First-principles data

DFT (r2SCAN) run on Bi₄I (space group No. 12), relaxed using the r2SCAN functional, b the shortest axis and a the longest (remark: without dispersion, so weakly bound layers or chains may lie too far apart) finished: constant-mean-free-path ρλ (harmonic mean over the three principal axes) = 62.8 ×10⁻¹⁶ Ω m²
DFT (r2SCAN) run on rock-salt MgO, nearest-neighbor B_Mg–B_Mg pair, charge 0, C2 symmetry, local vibrational mode: the 3rd highest of 6, shared by the defect's B and B (remark: the structure may be metastable in r2SCAN) finished: fraction of the mode's kinetic energy on one of the two B atoms of the defect = 0.28, E_kin(atom)/E_kin(mode) for the other of the two B atoms in the defect = 0.27, fraction of the mode's kinetic energy on an O atom 1.49 Å from the defect's B (larger fraction of 2 such atoms) = 0.13, fractional contribution to the mode's kinetic energy from the smaller contributor of 2 oxygen atoms 1.49 Å from the defect's boron = 0.13, angle between ⟨111⟩ and the displacement of one of the two B atoms in the defect = 11 degrees
ωB97M(2)//PBE0-D3(BJ) run on gas-phase reaction SiMe2Cl2 + NH3 → SiMe2Cl(NH2) + HCl finished: reaction enthalpy change, ΔH_rxn (298 K) = 36.1 kJ/mol
DFT (r2SCAN) run on non-crystalline In-Zn oxide of metal composition In:Zn = 1:3, O atom (bonded to 2 In and 2 Zn; 3.81 Å from the defect) at an O vacancy (charge 0; the missing O was bonded to 2 In and 2 Zn; nearest metals Zn at 1.6 Å, In at 2.0 Å, Zn at 2.2 Å, In at 2.6 Å and Zn at 2.7 Å) (remark: such values missed their lab check; a learned potential made the glass; it may ionize in a larger cell) finished: ¹⁷O quadrupolar coupling constant C_Q = 2.07 MHz, quadrupole asymmetry parameter η = 0.34
rev-vdW-DF2 run on bond-breaking step that turns adsorbed AlCl₂I into adsorbed AlCl₂ plus iodine adatom on Al/Sc-terminated Al₃Sc(111) (remark: this method puts whole depositions too far uphill) finished: reaction energy with each species adsorbed separately = -0.14 eV
DFT (LDA) run on Sc-doped polar orthorhombic Hf₀.₅Zr₀.₅O₂ (Pca2₁) with Sc on 6.25% of cation sites and charge-compensating vacancies on 1.56% of O sites, (111) film with ε_xx = ε_yy = -2% in the film plane, one quasirandom Hf₁₅Zr₁₅Sc₂O₆₃ supercell, monodomain, index 1 for the long axis, index 3 for the polarization direction relative to fluorite (remark: not checked against measurements) finished: C44 = 86 GPa, C55 = 96 GPa, C66 = 131 GPa
hybrid DFT (HSE06) run on ZnInGaO₄ (space group No. 160), Cr_Zn defect, ordered model, q = +2, spin moment 2 μ_B (remark: its small supercell probably lowers the symmetry) finished: on-site spring constant k_min of chromium in the most compliant direction = 19.8 eV/Å², on-site IFC of Cr (intermediate axis) = 36.1 eV/Å², on-site spring constant k_max of chromium in the direction of greatest stiffness = 36.1 eV/Å²
PBE0-D3(BJ)/SMD//B3LYP-D4 with no outer waters run on the aqueous conversion of [MgCl(OH)(H2O)4] (octahedral, singlet) to [MgCl(OH)(H2O)2] (tetrahedral, singlet), balanced by liquid water (remark: not checked against measurements) finished: ΔG° at 25 °C = -1.1 kJ/mol
ωB97M-V//ωB97X-D3(BJ) run on gas-phase reaction WCl5 + Si(NH2)(OSiH3)3 → W(NH2)Cl4 + SiCl(OSiH3)3, second reactant: a molecular model of an amino group on oxide; surface modeled: silicon oxynitride (remark: not checked against measurements; strong spin-orbit coupling is left out) finished: enthalpy of activation at 298 K (doublet pathway, from separated reactants) = -8.3 kJ/mol
LC-ωPBE-D3(BJ)/SMD//B3LYP-D4 run on Ga-As bond oxidation in an aqueous medium with H₂O₂ as the oxidizing agent (GaAs represented by a Ga(OH)₂(H₂O)-AsH₂ cluster), no further explicit waters, etchant at 1 mol/L, an alternative to the lowest path found, multistep oxidation (remark: this method missed its lab check; the metal has fewer neighbors than in many solids, so may react far more easily than its film; the metal may hold too few waters; ωB97M-V's barriers on metals are below measured ones) finished: Gibbs free energy barrier at 25 °C (largest rise from the reactants or any preceding minimum) = 145.3 kJ/mol
RPBE//rev-vdW-DF2 run on Ir(acac)3 adsorbed on Ir(111) precovered with 1.9 acac per nm², 1.61 nm² cell, acac: acetylacetonate (remark: the same calculation in rev-vdW-DF2 missed its lab check on clean surfaces; it binds differently on the clean surface) finished: adsorption energy relative to that on the clean surface (positive = destabilized) = -0.69 eV
r2SCAN with semicore states run on a-In–Ga–Zn–O with cation ratio In:Ga:Zn = 1:3:2, O atom (bonded to 1 In, 1 Ga and 1 Zn at 1.87 to 2.07 Å), melt-quench model no. 2, without defects (remark: such values missed their lab check; a learned potential made the glass) finished: ¹⁷O quadrupolar coupling constant C_Q = 2.82 MHz
RPBE run on C (space group Fd-3m), under a constant hydrostatic pressure of 4 GPa, in tension along [100], other stresses relaxed, stress and strain counted from the hydrostatic state finished: true tensile stress σ at ε = 1% = 10.2 GPa, true tensile stress σ at ε = 2.5% = 25.1 GPa, true tensile stress σ at ε = 5% = 49.0 GPa, true tensile stress σ at ε = 7.5% = 71.6 GPa, true tensile stress σ at ε = 10% = 92.6 GPa, true tensile stress σ at ε = 12.5% = 112.1 GPa
DFT (PBEsol) run on perovskite SrTiO3 with 1 La for Sr and 1 Al for Ti in 4 formula units, lowest arrangement found, (111) film clamped to the lattice of SrRuO3, space group P1, pseudocubic axes a ≤ b ≤ c, single domain at 0 K and fixed strain (remark: the same calculation in r2SCAN+rVV10 missed its lab check; functionals disagree on how polar it is; for one orientation of the dopants; seems to include a switch that may be irreversible; the cell is polar, so this may be a frozen ferroelectric's response; omits the quantum motion that keeps real SrTiO3 non-polar) finished: large-signal out-of-plane permittivity over ±1 MV/cm = 136, electric-field-induced polarisation at 1 MV/cm along the stiffer of the two film-normal directions = 8.03 μC cm⁻², energy-storage density W at 1 MV/cm normal to the film in the stiffer sense = 3.76 J/cm³
r2SCAN+rVV10 run on layered hexagonal (held flat) GaN with Sc on 16.7% of the cation sites, clamped to the wurtzite phase's (0001) plane at +3% biaxial strain, one quasi-random Ga40Sc8N48 cell finished: V per cation = 22.58 Å3, unit-cell c/a ratio = 1.410, σ_∥ (mean in-plane stress, tensile positive) = -5.5 GPa
r2SCAN+rVV10//rev-vdW-DF2 run on the reaction SiI3* → SiI2* + I* on Si-terminated C54-TiSi2(111) (remark: the same calculation in rev-vdW-DF2 missed its lab check) finished: reaction barrier measured from the adsorbed reactant = 0.07 eV
LAK on r2SCAN geometries run on non-crystalline In-Zn oxide of metal composition In:Zn = 5:1, H atom (neighbours In at 1.82 Å (which has 5 O); nearest O at 2.59 and 2.65 Å) at interstitial H (charge -1; as H on metal; nearest metals In at 1.8 Å, In at 2.6 Å, In at 2.7 Å, In at 3.0 Å and In at 3.1 Å) (remark: such values missed their lab check, which had only other elements; a learned potential made the glass; usually not the lowest form at this charge) finished: ²H C_Q = 0.046 MHz, quadrupole asymmetry parameter η = 0.11
LAK on r2SCAN geometries run on non-crystalline Ga-Zn oxide of metal composition Ga:Zn = 1:5, Zn atom (neighbours O at 1.92, 1.97 and 2.00 Å; nearest metal Zn at 2.91 Å; 2.0 Å from the defect) at an O vacancy (charge +1; the missing O was bonded to 4 Zn; nearest metals Zn at 1.5 Å, Zn at 2.0 Å, Zn at 2.0 Å, Zn at 2.9 Å and Zn at 3.5 Å) (remark: not checked against measurements; a learned potential made the glass; the isotropic part lacks core polarization; this form is never the stable one in HSE06) finished: isotropic value of the ⁶⁷Zn hyperfine A tensor = 152 MHz, principal ⁶⁷Zn hyperfine coupling constant of smallest magnitude = 142 MHz, intermediate-magnitude principal value of the ⁶⁷Zn hyperfine tensor = 144 MHz, ⁶⁷Zn HFC tensor principal value of greatest magnitude = 170 MHz
RPBE + transition-state theory with r2SCAN vibrations run on adsorbed Al atom on Al/Ni-terminated NiAl(211) (CsCl structure), surface reconstruction not considered (remark: the same calculation in r2SCAN missed its lab check on pure metals' adatoms) finished: log10 of the defect diffusion coefficient in cm²/s at 300 °C perpendicular to [011̄] = -8.5, base-10 logarithm of the surface mass-transport coefficient δD in cm³ s⁻¹ across [011̄] at 100 °C, stoichiometric material = -24.0, base-10 logarithm of the surface mass-transport coefficient δD in cm³ s⁻¹ across [011̄] at 300 °C, stoichiometric material = -19.0, base-10 logarithm of the surface mass-transport coefficient δD in cm³ s⁻¹ across [011̄] at 400 °C, stoichiometric material = -17.6
RPBE//rev-vdW-DF2 run on reaction AlI* + H* → Al* + HI* on Al-terminated γ-TiAl(110) (remark: this method puts whole depositions too far uphill) finished: reaction energy with each species adsorbed separately = 2.42 eV
r2SCAN ΔSCF on r2SCAN+rVV10 geometries run on clean Ru(0001), surface Ru atom (bonded to 9 Ru, and to 2 C of the adsorbate; 0.1 Å above the adsorbate-free surface's top heavy atom; one of 3 alike) beside intact adsorbed benzaldehyde, coverage 0.99 × 10¹⁴ cm⁻² (remark: its lab check passed, but had no case like this) finished: Ru 3d5/2 core-level binding energy (CLBE, Fermi-level reference, aligned to one measured peak) = 279.68 eV, ruthenium 3d5/2 core-electron binding energy shift (ΔCEBE) from the same level in the substrate = -0.32 eV, Ru 3d5/2 CLS in the initial-state approximation, relative to the substrate peak = -0.33 eV, final-state component of the Ru 3d5/2 CLS (referenced to the substrate line) = 0.01 eV
HSE06 on r2SCAN+rVV10 geometries run on w-AlN:In with In at 8.33% of cation sites, (0001) layer under equibiaxial strain of 0%, one Al₄₄In₄N₄₈ special quasi-random cell, domain-wall-free polarity inversion through the h-BN-like layered structure finished: calculated energy band gap (at the transition state) = 4.23 eV
DFT (r2SCAN) run on TaC (space group No. 225), Ru diffusing by the vacancy mechanism, Ta-site substitutional–vacancy pair, vacancy also on the Ta site (remark: not checked against measurements; activation energies built on it missed their lab check) finished: activation energy for migration in three dimensions = 4.73 eV, maximum saddle-point energy of the dopant-moving jumps, with the lowest dopant–vacancy pair as zero = 3.22 eV
LC-ωPBE-D3(BJ)/SMD//B3LYP-D4 run on the aqueous cleavage of the Al-F bond of [AlF(H2O)4-F]⁺ by F⁻, 3 further explicit waters, etchant at 1 mol/L, a path on which the metal first binds the new group (remark: this method missed its lab check) finished: Gibbs free energy of the reactant complex relative to the separated reactants at 25 °C = -8.9 kJ/mol, G_rel of the 1st TS (forming Al–F bond, 25 °C, zero at separated reactants) = 30.3 kJ/mol, ΔG of the intermediate vs. separated reactants (bond intact, new ligand other than H2O on the metal, 25 °C) = -30.0 kJ/mol, free energy of the second transition state (Al–F bond breaking) relative to the isolated reactants at 25 °C = 30.9 kJ/mol, Gibbs free energy change from the separated reactants to the product complex at 25 °C = -11.5 kJ/mol